1. lone Ni atom adsorbed on Mo(110) with both in-plane lattice constants expanded by 3%: r²SCAN+rVV10 (remark: this method missed its lab check on metal adatoms) atomic adsorption energy with respect to the isolated atom (negative means binding) -4.497 eV
2. interstitial B in amorphous W39Si23N38, largest interstitial voids as initial sites, relaxed, arithmetic mean over sites: RPBE on r²SCAN geometries (remark: the same calculation in r2SCAN missed its lab check; a learned potential made the glass; some hops end in hardly any well; single hops understate the barrier to diffusion) lowest barrier for a single hop 1.12 eV, solution energy at the saddle point of the lowest-barrier hop, relative to bulk B 1.08 eV
3. substitutionally V-doped HfS2 (P-3m1, 11.1% of Hf sites, 1.7×10²¹ cm⁻³), layered bulk, neutral dopants in a periodic supercell, undoped r2SCAN+rVV10 lattice parameters, without SOC: HSE06 on r²SCAN+rVV10 geometries (remark: not checked against measurements; the conduction band edge is ill-defined) shift of the lowest majority-spin component of the split CBM relative to the undoped CBM -1.198 eV, spectral weight of the lowest level arising from conduction-band-edge splitting in the majority-spin channel 18 %, shift ΔE of the second-lowest CBM-derived majority-spin level upon doping -0.489 eV, majority-spin spectral weight of the second-lowest level of the split bottom of the conduction band 12 %, third-lowest conduction band edge sublevel shift on doping (majority spin) 0.264 eV, share of spectral weight in the third-lowest sublevel of the split CBM, majority spin 64 %
4. dissociation of adsorbed HCOOH into adsorbed HCOO and H on CO-precovered Ir(111) (7.8 CO per nm²), slab area 1.03 × 10⁻¹⁴ cm² per cell: harmonic transition-state theory on optB88-vdW//rev-vdW-DF2 (remark: the same calculation in rev-vdW-DF2 missed its lab check on clean surfaces' barriers; the layer rearranges into a higher form than its reference, and a lower one may exist; any barrier to entering the layer is left out) log10 of the reactive uptake coefficient at 300 °C, excluding site blocking by the layer -2.5
5. HfO2(001) (monoclinic, hydroxylated, 7.6 bridging OH/nm²), band of the antisymmetric Si-C stretch of CH3 bonded to Si (mixed with the rock of CH3 bonded to Si; 2 modes per cell) at the reacting site after the step O-H* + SiMe3(NMe2) → O-SiMe3* + HNMe2, computational cell 1.1 nm² in area: r²SCAN+rVV10 (remark: such values missed their lab check in r2SCAN+rVV10; the product may have lower forms) minimum harmonic wavenumber among the band's modes 678 cm^-1, ν̃_harm of the band's highest-wavenumber component 686 cm^-1
6. H-covered Ge(110) with one adatom bound to each topmost Ge, etch step (*Ge)(*GeH)2Ge• + FNO(g) → (*Ge)(*GeH)2GeF + NO(g) (the dangling bond taking F from FNO), simulation box with 1.36 nm² in-plane area: r²SCAN+rVV10 (remark: not checked against measurements) reaction energy ΔEr (free reactants → free products) -1.96 eV, energy change on forming the adsorbed products from the separated reactants -2.08 eV, energy required to desorb the volatile reaction product 0.13 eV
7. the third intermediate in the aqueous cleavage of the Ge-O bond of Ge(OH)3-OGe(OH)3 (a cluster model of GeO2) by water, 4 further explicit waters, in pure water, associative path; at this point: adduct: B3LYP-D4/C-PCM interatomic distance r(Ge-O) for the bond to the departing group 2.107 Å
8. amorphous InGaZnO4 of low density (5.24 g/cm³), O atom (neighbours Ga at 1.86 Å (which has 4 O), Ga at 1.87 Å (3 O), Ga at 2.04 Å (4 O); 2.04 Å from the defect) at an O vacancy holding one H (charge 0; as H on metal; the missing O was bonded to 2 Ga and 1 Zn; nearest metals Ga at 1.7 Å, Zn at 2.0 Å, Ga at 2.3 Å, Zn at 3.0 Å and Zn at 3.4 Å): HSE06 on r²SCAN geometries (remark: not checked against measurements; a learned potential made the glass; it may ionize in a larger cell; this form is never the stable one in HSE06) ¹⁷O Fermi contact term -49.1 MHz, smallest-magnitude ¹⁷O A-tensor principal component -36.3 MHz, ¹⁷O hyperfine tensor eigenvalue of second-largest magnitude -36.8 MHz, largest-magnitude ¹⁷O A-tensor principal component -74.3 MHz
9. HfSiO4 (I41/amd), (V_O–F_O) defect complex, charge -2, spin 1/2, about Cs symmetry, nucleus: O with 1 Si at 1.75 Å and 2 Hf at 2.08 to 2.20 Å, 3.91 Å from the atom with the most spin, mean of 2 alike: DD-PBE0 on HSE06 geometries isotropic hyperfine interaction with the oxygen-17 nucleus -21.9 MHz, anisotropic ¹⁷O hyperfine coupling constant b (A∥ = a + 2b) -1.63 MHz, net unpaired spin inside the atomic Voronoi polyhedron 0.014 electrons
10. the reaction WF6(g) + 6 Al(CH3)3(g) → W(s) + 6 Al(CH3)2F(g) + 3 C2H6(g): rev-vdW-DF2 (remark: this method missed its lab check, putting depositions too far uphill) reaction energy from total electronic energies -7.73 eV, free energy of reaction, ΔGr, at 200 °C and a partial pressure of 1 bar for each gas -8.52 eV, free energy of reaction, ΔGr, at 300 °C and a partial pressure of 1 bar for each gas -8.73 eV, free energy of reaction, ΔGr, at 400 °C and a partial pressure of 1 bar for each gas -8.93 eV
11. the reaction AlClF2* → AlF2* + Cl* on Al-terminated NiAl(100): rev-vdW-DF2 (remark: this method missed its lab check) Ea from the adsorbed reactant 0.28 eV, ETS − E(gas-phase reactant) -2.44 eV
12. the aqueous cleavage of the Ge-Ge bond of Ge(OH)-Ge at a corner of a ten-atom cage cut from germanium and capped with H, as on a (111) face (a cluster model of germanium) by HF2⁻, 3 further explicit waters, etchant at 1 mol/L, associative path: ωB97M-V/C-PCM//B3LYP-D4 (remark: this method missed its lab check; no saddle was found, so a constrained structure stands in for it) G_TS2 − ΣG(isolated reactants) at 25 °C (cleavage of the Ge–Ge bond and transfer of H) 107.1 kJ/mol
13. a-Ta2O5, reaction Ta-O + H2S → Ta-SH + H-O of one molecule with one Ta-O bond, one site chosen for a low-lying TS, d(Ta–O) = 1.84 Å, ∠Ta–O–Ta = 141°, 6 O on the attacked Ta, 2 Ta on the leaving O: PBE0-D3(BJ) on r²SCAN+rVV10 geometries (remark: a learned potential made the glass; the attacked bond doesn't fully break; a higher saddle may lie on the way) calculated HOMO–LUMO gap of the transition-state cell at Γ 4.16 eV
14. reaction Ni(EtCp)2(g) + 37 O3(g) → Ni(s) + 14 CO2(g) + 37 O2(g) + 9 H2O(g): optB88-vdW//rev-vdW-DF2 (remark: this method missed its lab check, putting depositions too far uphill) reaction energy from total electronic energies -127.55 eV, free energy of reaction, ΔGr, at 200 °C and a partial pressure of 1 bar for each gas -141.98 eV, free energy of reaction, ΔGr, at 300 °C and a partial pressure of 1 bar for each gas -145.13 eV, free energy of reaction, ΔGr, at 400 °C and a partial pressure of 1 bar for each gas -148.19 eV
15. single In adatom at a close-packed step of fcc Co(100): transition-state theory on RPBE (remark: the same calculation in r2SCAN+rVV10 missed its lab check on barriers) rate constant k(25 °C) per path for hops along the step's lower edge 8e+09 s⁻¹, rate constant k(100 °C) per path for hops along the step's lower edge 2.3e+10 s⁻¹
16. wurtzite GaN (P63mc), Fe on Ga's site next to P on N's site, in its lowest form at each charge: HSE (remark: not checked against measurements) change in defect formation energy at -1.5% volumetric strain under hydrostatic deformation, charge state 0 277 meV, change in defect formation energy at +1.5% volumetric strain under hydrostatic deformation, charge state 0 -270 meV, change in defect formation energy at -2% biaxial strain in the (001) plane for charge state 0 604 meV, change in defect formation energy at +2% biaxial strain in the (001) plane for charge state 0 -591 meV, formation energy at -1% strain under [100] uniaxial stress relative to the unstrained crystal, charge state 0, energetically most favourable orientation 100 meV, formation energy at +1% strain under [100] uniaxial stress relative to the unstrained crystal, charge state 0, energetically most favourable orientation -103 meV
17. the reaction HCHO* → CH2* + O* on Rh(111) precovered with 1.9 (Cp) per nm², 1.57 nm² cell: r²SCAN+rVV10//rev-vdW-DF2 (remark: not checked against measurements; the slab's lower magnetic state isn't used) reaction energy E_rxn, non-interacting separate adsorbates -0.35 eV
18. S diffusion along the coincidence interface of Ru(0001) with Ti-terminated TiN(111), matched at 16:13 surface cells, rotated by 13.9°, TiN strained by 0.3% and 0.3%: GGA-PBEsol (remark: the same calculation in r2SCAN missed its lab check; an idealized interface) energy barrier for migration along [2-1-10] of the pair formed by S on a Ru site and a Ru vacancy 2.80 eV, energy barrier for migration along [01-10] of the pair formed by S on a Ru site and a Ru vacancy 2.80 eV, diffusion barrier of the S interstitial or interstitialcy along [2-1-10] 1.75 eV, diffusion barrier of the S interstitial or interstitialcy along [01-10] 1.75 eV
19. amorphous SiO2 slab bearing 4.1 OH per square nanometer of surface, band of the O-H stretch of hydrogen-bonded OH bonded to Si (the lower in wavenumber of 2 such; one mode per cell) at the reacting site before the step O-H* + Si(nPr)(OMe)3 → O-Si(OMe)3* + C3H8, computational cell 1.5 nm² in area: r²SCAN+rVV10 (remark: not checked against measurements; one small patch, and a learned potential made the glass) IR intensity per cell with the field normal to the surface 0.1 km/mol
20. transition state of the gas-phase ligand exchange Cu(acac)2 + Si2H6 → CuH(acac) + CH3C(O)CHC(CH3)OSiH2SiH3, doublet path; acac: acetylacetonate: ωB97X-D3(BJ) magnitude of the imaginary wavenumber 66 cm^-1, r_Cu–Si (extra reactant–reactant bond) 2.77 Å, MBO(Cu–Si) for the additional bond between reactants 1 and 2 0.25, Σq_Hirshfeld (atoms of reactant 1) 0.24 e, net spin population (α − β) on the first reactant moiety 0.84
21. O_i near the a-Al2O3/a-In3GaZn2O8 interface, 2.7 Å into the amorphous In3GaZn2O8 from interface 1, bonded to 1 In + 1 O + 1 Zn at charge +1, bonded to 2 Ga + 1 In at charge -2: HSE (remark: one site in one model; shallow levels aren't counted; the defect moves or rebonds away from this site; its depth differs with its charge) lowest-formation-energy charge state with the Fermi level at the valence band edge of amorphous In3GaZn2O8 1 e, thermodynamically stable charge state for EF at the a-In3GaZn2O8 CBM -2 e
22. wurtzite ZnO, Pb_Zn defect, spin magnetic moments of 0 and 1 μB in charge states +2 and +1, respectively: HSE mass-weighted atomic displacement between the relaxed +2 and +1 charge states 1.78 amu^½ Å, largest atomic displacement between the +2 and +1 charge states 0.18 Å
23. amorphous multicomponent oxide with In, Ga and Zn cations in a mole ratio of 2:3:1, Ga atom (with a share of the trapped electrons; neighbours O at 1.87, 1.87 and 1.89 Å; nearest metal Ga at 2.64 Å; 1.59 Å from the defect) at an O vacancy (charge 0; the missing O was bonded to 1 In and 2 Ga; nearest metals Ga at 1.6 Å, Ga at 1.6 Å, In at 2.3 Å, Ga at 3.5 Å and Ga at 3.8 Å): LAK on r²SCAN geometries (remark: such values missed their lab check; a learned potential made the glass) C_Q (e²qQ/h) of ⁷¹Ga -6.8 MHz, η (EFG) 0.56
24. the gas-phase reaction LaCp2Et → LaCp2 + Et: a collision-limit estimate on ωB97M-V//PBE0-D3(BJ) (remark: not checked against measurements) log10(k∞,max/s⁻¹) at 200 °C -10.2, log10(k∞,max/s⁻¹) at 300 °C -5.0, log10(k∞,max/s⁻¹) at 400 °C -1.4